S substituting for N in TaN (P63/mmc) (25% S) was studied in DFT (r2SCAN), where its DOS near E_F (about ±0.4 eV) equals 0.328 states/eV per atom. Within WC, PtIr3Ge2Si2 (Pm) is found to have a DOS near E_F (about ±0.4 eV) of 0.285 states/eV per atom. Au2TlGa3 (Fmm2) was studied in PBE+D3(BJ), where its DOS near E_F (about ±0.4 eV) equals 0.374 states/eV per atom. A neutral Pd vacancy (site 1 of 2) in dhcp Pd (P63/mmc) (36-atom cell) was studied in DFT (r2SCAN) (remark: doubtful), where its DOS near E_F (about ±0.4 eV) equals 1.571 states/eV per atom. TiZnRh2 (P4/mmm) was studied in LAK, where its DOS near E_F (about ±0.4 eV) equals 0.168 states/eV per atom. W3MoTe8 (Pm) was studied in r2SCAN+rVV10, where its DOS near E_F (about ±0.4 eV) equals 0.270 states/eV per atom. Ta substituting for Hf in HfTiN2 (P4/mmm) (1 in 8) was studied in DFT (PBEsol), where its DOS near E_F (about ±0.4 eV) equals 0.385 states/eV per atom. Within DFT (PBEsol), Nb2CN (Pm) is found to have a DOS near E_F (about ±0.4 eV) of 0.384 states/eV per atom. Within optB86b-vdW, Zr substituting for Hf in HfNb2CN2 (P-3m1) (1 in 4) is found to have a DOS near E_F (about ±0.4 eV) of 0.363 states/eV per atom. Within DFT (LDA), a neutral vacancy on the iron sublattice in CaFeOS (P63mc) (32-atom cell) (remark: not the ground state) is found to have a DOS near E_F (about ±0.4 eV) of 0.617 states/eV per atom, a degree of spin polarisation around E_F of -57.84 %, a total spin magnetic moment of the cell of 28.88 Bohr magnetons and a highest spin magnetic moment among all atomic sites of 3.460 Bohr magnetons. Within DFT (r2SCAN), nitrogen-site oxygen (site 2 of 3) in HfZrTiN3 (C2) (1 in 15) is found to have a DOS near E_F (about ±0.4 eV) of 0.385 states/eV per atom. Within DFT (PBE), Hf2W2C3 (R-3m) is found to have a DOS near E_F (about ±0.4 eV) of 0.453 states/eV per atom. TiV3O8 (Cmmm) was studied in DFT (r2SCAN), where its DOS near E_F (about ±0.4 eV) equals 0.429 states/eV per atom, its degree of spin polarisation around E_F equals 99.82 % and its highest spin magnetic moment among all atomic sites equals 0.857 Bohr magnetons. Within SCC-DFTB (tight binding), 4H hexagonal Ag is found to have a DOS near E_F (about ±0.4 eV) of 0.327 states/eV per atom. Ir2ZnSi2 (P-3m1) was studied in DFT (LDA), where its DOS near E_F (about ±0.4 eV) equals 0.308 states/eV per atom. A neutral vacancy on the germanium sublattice (site 6 of 9) in Ge9Sn (R3m) (30-atom cell) was studied in DFT (r2SCAN), where its DOS near E_F (about ±0.4 eV) equals 0.207 states/eV per atom. An isolated sheet of TaPt3S8 was studied in WC (remark: doubtful), where its DOS near E_F (about ±0.4 eV) equals 0.272 states/eV per atom. Within optB88-vdW, phosphorus-site arsenic in Pd5InP (P4/mmm) (25% As) is found to have a DOS near E_F (about ±0.4 eV) of 0.221 states/eV per atom. Within rev-vdW-DF2, Cr substituting for W in NbWSe2Te2 (P-6m2) (1 in 4) (remark: doubtful) is found to have a DOS near E_F (about ±0.4 eV) of 0.498 states/eV per atom and a degree of spin polarisation around E_F of -4.35 %. ReNi2In (Fm-3m) was studied in DFT (PBE), where its DOS near E_F (about ±0.4 eV) equals 1.131 states/eV per atom, its degree of spin polarisation around E_F equals 6.51 % and its highest spin magnetic moment among all atomic sites equals 1.085 Bohr magnetons. Within DFT (LDA), Nb4S5Te3 (Cm) is found to have a DOS near E_F (about ±0.4 eV) of 0.698 states/eV per atom. Antimony-site selenium (next to 1 Ge and 3 Sn) in SnGeSb2 (R3m) (25% Se) was studied in DFT (PBE), where its DOS near E_F (about ±0.4 eV) equals 0.405 states/eV per atom. Within PW91, a neutral vanadium antisite on the molybdenum site in VMoB4 (Pmmm) (24-atom cell) is found to have a DOS near E_F (about ±0.4 eV) of 0.446 states/eV per atom. LaPt2Si2 (Cmme) was studied in rev-vdW-DF2, where its DOS near E_F (about ±0.4 eV) equals 0.480 states/eV per atom.